Formula; Case; Functional; Remark; Harmonic wavenumber [cm-1]
low-cristobalite SiO2(101) (single-silanol coverage: 4.9 nm⁻²); "band of the Si-O stretch of OH bonded to Si (mixed with the motion of the slab's own bonds; the higher in wavenumber of 2 such; one mode per cell) at the reacting site before the step O-HfI3* + H2O → O-HfI2(OH)* + HI (earlier: HfI4 binds at O-H and loses I as HI), cell area 1.6 nm²"; PBEsol; such values missed their lab check in r2SCAN+rVV10; 973